Computed values

When an interstitial Si atom in alpha-alumina is calculated with r2SCAN (remark: the spin is unsure; a lower state may be missing), the unpaired electrons (charge +4) is 0.0, the unpaired electrons (charge +3) is 1, the unpaired electrons (charge +2) is 0.0, the unpaired electrons (charge 0) is 0.0, the unpaired electrons (charge -2) is 0.0 and the unpaired electrons (charge -4) is 0.0. We ran r2SCAN on an interstitial B atom in 4H-silicon carbide (remark: the spin is unsure; a lower state may be missing) and found that its unpaired electrons (charge +3) is 0.0, its unpaired electrons (charge +2) is 1, its unpaired electrons (charge +1) is 0.0, its unpaired electrons (charge -1) is 0.0 and its local moment on the B atom (charge +2, in its PAW sphere) is 0.29 μB. When a substitutional As impurity at the Ge site in cristobalite-like germanium diselenide in I$\bar{4}$2d is calculated with r2SCAN+rVV10, the unpaired electrons (charge +1) is 0.0, the unpaired electrons (charge 0) is 1, the unpaired electrons (charge -1) is 0.0 and the local moment on the As atom (charge 0, in its PAW sphere) is 0.09 μB. When a substitutional vanadium impurity at the In site in indium phosphide (InP) is calculated with r2SCAN+rVV10, the unpaired electrons (charge +1) is 1, the unpaired electrons (charge 0) is 2, the local moment on the V atom (charge +1, in its PAW sphere) is 1.18 μB and the local moment on the V atom (charge 0, in its PAW sphere) is 1.85 μB. When a substitutional C impurity at the Zr site in m-zirconia is calculated with r2SCAN, the unpaired electrons (charge 0) is 0.0, the unpaired electrons (charge -1) is 1, the unpaired electrons (charge -2) is 0.0 and the local moment on the C atom (charge -1, in its PAW sphere) is 0.42 μB. We ran r2SCAN on a substitutional Rh impurity at the Zn site in zinc oxide (ZnO) (remark: the spin is unsure) and found that its unpaired electrons (charge +3) is 0.0, its unpaired electrons (charge +2) is 1, its unpaired electrons (charge 0) is 3, its local moment on the Rh atom (charge +2, in its PAW sphere) is 0.64 μB and its local moment on the Rh atom (charge 0, in its PAW sphere) is 2.25 μB. We ran r2SCAN+rVV10 on a substitutional Sb impurity at the Cd site in wurtzite cadmium selenide and found that its unpaired electrons (charge +2) is 1, its unpaired electrons (charge +1) is 0.0 and its local moment on the Sb atom (charge +2, in its PAW sphere) is 0.09 μB. We ran r2SCAN+rVV10 on a substitutional C impurity at the Sb site in orthorhombic antimony selenide in Pnma (Wyckoff position 4c, coordinated by 5 Se at an average distance of 2.84 Å) and found that its unpaired electrons (charge +1) is 0.0, its unpaired electrons (charge 0) is 1, its unpaired electrons (charge -1) is 0.0 and its local moment on the C atom (charge 0, in its PAW sphere) is 0.33 μB.